First-principles data

r2SCAN with spin-orbit coupling gives chalcopyrite CdSiAs2 a signed inversion gap at the r2SCAN level (positive if normal, negative if inverted) of 1.13 eV.
r2SCAN predicts that Mn3Ag [Pm-3m, cubic] has a B_0 of 85 GPa.
r2SCAN+rVV10 gives Sc4IrIn3 [P4/mmm, tetragonal] a density ρ of 7.20 g/cm^3, a decomposition energy (negative if stable) of 8 meV/atom, an energy of cohesion of 4.73 eV atom⁻¹ and a DOS at the Fermi level of 0.43 per eV per atom.
r2SCAN gives Tm3B5O12 [Pmna, orthorhombic] a Λ_50 at room temperature (phonon BTE, r2SCAN) of 78.5 nm, a directionally averaged lattice thermal conductivity κ_l at room temperature for a monoisotopic composition (Peierls–Boltzmann equation, r2SCAN) of 7.62 W/mK and a Γ_4ph/Γ_total of heat-carrying phonons at room temperature (r2SCAN, BTE) of 5.7 %.